First-principles data

We ran r²SCAN on YScGe$_2$ (space group Pmmn) and found that its density is 5.53 g/cm³, its decomposition energy ΔE$_d$ (compound minus competing phases) is 27 meV per atom, its cohesion energy is 4.89 eV/atom and its N(E$_F$) is 0.47 per eV per atom.
When KCd$_4$P$_3$ (space group P4/mmm) is calculated with r²SCAN+rVV10, the magnetic moment is 0.0 Bohr magnetons per atom.
When the (001) surface plane of AuThTe (space group P4/nmm) is calculated with r²SCAN+rVV10, the surface formation energy is 0.6 J m-2.
When the H interstitial ($\mathrm{H_{i}}$) in ZnIr$_2$Se$_4$ (space group Fd-3m) is calculated with the study of a defect in HSE06 (on r²SCAN's structures), the HSE06 donor charge transition level below the conduction band minimum is 0.83 eV, the HSE06 defect acceptor level above the VBM is 0.82 eV and the HSE06-calculated depth ΔE of the deepest defect level from the closer of E$_c$ and E$_v$ is 0.82 eV.